{"formula": "Hf2TaSSe5", "case": "neutral S-on-Se antisite (site 2 of 5) in a sheet, 27-atom cell", "xc": "optB88-vdW", "remark": "doubtful", "work function φ [eV]": 5.09}
{"formula": "MnAsS4", "case": "Sn substituting for As in a sheet, 1 in 6", "xc": "PBEsol", "work function φ [eV]": 5.61}
{"formula": "orthorhombic scandium selenide Sc3Se", "sg": "#63", "case": "(001) slab, 16.9 Å thick", "xc": "r²SCAN+D3(BJ)-ATM+SOC", "work function φ [eV]": 3.17}
{"formula": "lanthanum silver silicide La2AgSi", "case": "slab model of the (010) surface, thickness: approx. 9 Å, indexing: ordered cell, substitution: Li for outermost Ag", "xc": "vdW-DF3-opt1", "work function φ [eV]": 3.04}
{"formula": "BiAsSe3", "case": "neutral arsenic on the selenium site (As_Se) (next to 3 As and 3 Bi) in a sheet, 45-atom supercell", "xc": "HSE06", "work function φ [eV]": 6.05}
{"formula": "orthorhombic intermetallic CaYRhGa", "sg": "#38", "case": "(010) slab, 4.0 Å thick", "xc": "HSE06", "remark": "doubtful", "work function φ [eV]": 2.72}
{"formula": "InPd4Sb3", "case": "(010) film, about 11 Å thick (on the ordered crystal's own axes), with P for the outermost Sb", "xc": "PBEsol", "work function φ [eV]": 4.96}
{"formula": "trigonal intermetallic CaAu2AgAl2", "sg": "#164", "case": "(11-20) slab, 4.4 Å thick", "xc": "r2SCAN", "work function φ [eV]": 4.07}
{"formula": "trigonal iron silicide Fe5Si", "sg": "#164", "case": "(11-20) slab, 3.9 Å thick", "xc": "PBEsol+SOC", "work function φ [eV]": 4.95}
{"formula": "Nb2MoGa2", "sg": "P4/mbm", "case": "(101) surface, 6.2 Å film", "xc": "HISS", "work function φ [eV]": 3.87}
{"formula": "LuOBr", "case": "tellurium atom occupying a bromine lattice site (Te_Br) in a sheet, doped with 12.5% tellurium", "xc": "WC", "remark": "doubtful", "work function φ [eV]": 5.78}
{"formula": "hexagonal intermetallic LaPtPdIn", "sg": "#186", "case": "(10-10) slab, 8.0 Å thick", "xc": "optB86b-vdW", "work function φ [eV]": 3.68}
{"formula": "tetragonal intermetallic ZnAl", "sg": "#129", "case": "(100) slab, 12.7 Å thick", "xc": "PBEsol", "work function φ [eV]": 4.11}
{"formula": "tetragonal intermetallic Hf5Pd3", "sg": "#123", "case": "(110) slab, 6.9 Å thick", "xc": "HSE06", "work function φ [eV]": 3.79}
{"formula": "ordered Ge0.4Si0.6C", "case": "2D slab", "xc": "r²SCAN+SOC", "remark": "doubtful", "work function φ [eV]": 4.63}
{"formula": "L21 InCu2Gd", "case": "(110) slab, 7.0 Å thick", "xc": "HSE06", "work function φ [eV]": 3.52}
{"formula": "orthorhombic titanium vanadium germanide TiVGe", "sg": "#62", "case": "(100) slab, 9.9 Å thick", "xc": "r2SCAN", "remark": "doubtful: the cells may be in different spin or electronic states, so their differences needn't come from the stated change", "work function φ [eV]": 3.21}
{"formula": "hexagonal intermetallic Ca3PtAl3Sn2", "sg": "#189", "case": "(10-10) slab, 18.8 Å thick", "xc": "vdW-DF3-opt1", "work function φ [eV]": 3.48}
{"formula": "tetragonal intermetallic Sc5Pt4Sn", "sg": "#123", "case": "(110) slab, 9.2 Å thick", "xc": "r²SCAN+rVV10+SOC", "work function φ [eV]": 3.80}
{"formula": "intermetallic CrIr5", "case": "slab model of the (10-10) surface, approximately 12 Å in thickness, {11-20}-oriented with respect to the parent hexagonal axes", "xc": "r2SCAN", "remark": "doubtful: a missing or small moment may come from starting with too little spin, or none", "work function φ [eV]": 5.04}
{"formula": "monoclinic strontium platinum indium antimonide SrPt2InSb", "sg": "#11", "case": "(100) slab, 9.4 Å thick", "xc": "r²SCAN+SOC", "work function φ [eV]": 3.89}
{"formula": "Sc2PtSn", "case": "(110) film, about 9 Å thick (on the ordered crystal's own axes)", "xc": "PBEsol", "work function φ [eV]": 3.76}
{"formula": "tetragonal intermetallic MnCo3", "sg": "#139", "case": "(100) slab, 8.6 Å thick", "xc": "HSEsol", "remark": "doubtful", "work function φ [eV]": 4.05}
{"formula": "platinum boride PtB", "case": "slab model of the (100) surface, thickness ≈ 8 Å, Ni substituted for the outermost Pt", "xc": "HSE06", "work function φ [eV]": 4.87}